Calculated properties

bare Pt(111), adsorbed product of the step InMe3 → InMe2* + Me*, coverage 0.94 per nm² by r²SCAN on r²SCAN+rVV10 geometries (remark: the program warned about the relaxation's electronic state; the product may have lower forms) → work function Φ of the adsorbate/substrate system 5.11 eV
4H-carborundum, C antisite on the Si site neighboring vanadium at the Si position, 4H polytype, charge -1, C1 symmetry, local vibrational mode: the 2nd highest of 5 found about its light atoms, mostly of atoms other than the defect's C, in a phonon gap by PBEsol at r²SCAN's lattice (remark: its lab check passed, but had no case like this; the defect has a further local mode, which wasn't calculated) → harmonic mode frequency ω (96-site supercell, Brillouin zone sampled at one point) 698 cm-1
amorphous GeSe2, one Kr atom, at one cell's lowest site, centred 3.33 Å from the nearest atom of the undisturbed glass, closest contact Kr to Se 3.52 Å by PBE0-D3(BJ) on r²SCAN+rVV10 geometries (remark: not checked against measurements; a learned potential made the glass) → E_sol (vs. free gas, < 0 if bound) -0.20 eV
a-InGaZnO₄ surface with an areal OH density of 6.9 × 10¹⁴ cm⁻², reaction O-H* + Sn(OMe)4 → O-Sn(OMe)3* + MeOH (first ligand exchange), A_cell = 1.16 nm² by r²SCAN+rVV10 (remark: one patch of a glass that a learned potential made) → E_HOMO (slab, vs. vacuum, before reaction) -5.87 eV, pre-reaction slab LUMO (vs. vacuum) -4.00 eV, change in the slab's outward dipole per supercell on going from the initial surface to the saddle point -0.16 e Å
Ga-Zn-O in the amorphous phase (Ga:Zn at. ratio 5:1), O atom (bonded to 3 Ga; 3.85 Å from the defect) at interstitial H (charge +1; as a hydroxyl; nearest metals Ga at 2.4 Å, Zn at 2.6 Å, Ga at 2.6 Å, Zn at 3.1 Å and Ga at 3.1 Å) by r2SCAN meta-GGA (remark: such values missed their lab check; a learned potential made the glass; includes a lasting rearrangement of the glass) → oxygen-17 quadrupolar coupling C_Q 5.22 MHz, EFG tensor asymmetry 0.44
Mn impurity in the Σ5 (001) twist GB of fcc Rh, solute swapped for a Rh atom 1.1 Å from the plane of the boundary, one per 0.72 nm² of boundary area by r2SCAN meta-GGA (remark: this method missed its lab check) → dopant or impurity segregation energy, bulk Rh substitutional site as zero (negative if trapped) -0.07 eV
otherwise unpassivated Ge(001)-(2×1), reaction F* + H* → HF(g) (recombinative desorption) at facing atoms of two dimer rows (Ge-F and Ge-H), in-plane supercell area 2.56 nm² by HSE06-D3(BJ)//r²SCAN+rVV10 (remark: r2SCAN+rVV10 missed its lab check on barriers) → reaction barrier 1.82 eV, reverse reaction barrier relative to the adsorbed product state 1.04 eV
interstitial hydrogen in amorphous indium titanium oxide (In:Ti = 5:1), E_F at CBM, ½H₂ as reference state, 155-atom structure no. 4 by HSE06 (relaxed in HSE06) (remark: a learned potential made the glass; not checked against measurements; includes a lasting rearrangement of the glass) → energy of formation at the most favourable site as a hydroxyl group with two neighbouring trapped electrons (charge -1) 0.21 eV
reconstructed NH₂,NH-terminated amorphous Si₃N₄ after addition of HF at 5.2 per nm², recoil ejection of NH3 from the surface, centre-of-mass kick of NH₃ away from the surface along its normal, not covalently bonded, N lying 2.21 Å below the highest atom, 1.16 nm² cell, 0 K by RPBE on r²SCAN geometries (remark: not checked against measurements; a learned potential made the glass) → E_removal (neutral NH₃ to infinite separation, unrelaxed) 0.20 eV
ruthenium monosilicide (space group Pm3̄m, no. 221), interstitial Br atom (Brᵢ), lowest-energy site, Br referenced to HBr with H₂ as by-product by r²SCAN+rVV10 on rescaled r²SCAN geometries (remark: not checked against measurements; the small cell strains the interstitial, raising its energy) → solution energy without ZPE correction 11.36 eV, zero-point-corrected dissolution energy (zero-point term from r²SCAN) 11.38 eV
bare (110)-oriented Mo, band of the antisymmetric N-H stretch of NH2 bonded to two Mo (one mode per cell) at the reacting site before the step NH2* → NH* + H* (earlier: NH2 is adsorbed alone), 1.1 nm² per periodic cell by DFT (PBEsol) → mean internuclear distance r of the bonds taking part in the stretch 1.027 angstrom
monoclinic ZrO2 (space group P21/c), interstitial O next to interstitial O, charge -2, C1 symmetry by PBEsol at r²SCAN's lattice → O–O bond length at the defect 1.433 angstrom
a-HfO₂-coated a-In₃GaZn₂O₈, Zn atom (bonded to 3 O at 1.82 to 1.93 Å; 3.4 Å from the defect's centre; 1.6 Å into the amorphous In3GaZn2O8 from the interface) at an O vacancy with 2 Al in place of 2 Hf beside it (charge 0; 1.1 Å into the amorphous HfO2 from the interface) in a stack by r²SCAN ΔSCF on HSE06 geometries (remark: atoms' shifts narrowly missed their lab check; one small model of the interface; includes a wider rearrangement of the stack; atoms move off their sites) → Zn 2p core-level shift relative to the same atom in the defect-free structure 0.98 eV
isolated Y atom dissolved in sp²-bonded a-BN, E_F − E_VBM = E_g/2 by DD-PBE0 on r²SCAN geometries (remark: not checked against measurements; the glass is a bond-switching model) → ground-state charge state 1 e
bare bixbyite In2O3(111), recoil ejection of O from the surface, O knocked outward at 0° to the surface normal, starting 1.36 Å below the highest atom, 4 O-In bonds to the substrate, 1.78 nm² supercell at 0 K by r2SCAN meta-GGA → mean length of its O-In bonds to the surface before the kick 2.27 angstrom, QTAIM charge of the kicked O atom prior to the kick -1.27 e, average Bader charge on the bonded In neighbours prior to recoil 1.88 e
subsurface fluorine occupying an interstitial position in Sc-terminated ScSi(010), axes c < a < b, 1.7×10¹⁴ F atoms/cm², most stable site at most 2.15 Å deep by BEEF-vdW on rescaled rev-vdW-DF2 geometries (remark: the same calculation in rev-vdW-DF2 missed its lab check on pure metals; run without spin, though it may be magnetic; metastable, as a structure with a displaced host atom lies lower) → absorption energy E_abs of F referenced to HF(g) − 1/2 H₂(g) (negative when exothermic) 1.26 eV, energy relative to adsorbed F 3.56 eV